Calculated properties

## amorphous InGaZnO4 with a low mass density of 5.24 g cm⁻³, In atom (bonded to 6 O; 3.82 Å from the defect) at an O vacancy (charge 0; the missing O was bonded to 2 In and 1 Zn; nearest metals In at 1.6 Å, In at 1.7 Å, Zn at 2.2 Å, Ga at 3.2 Å and Zn at 3.3 Å)
HSE06 on r²SCAN geometries results
remark: such values missed their lab check, which had only other elements; a learned potential made the glass
quadrupole coupling C_Q of ¹¹⁵In: 93 MHz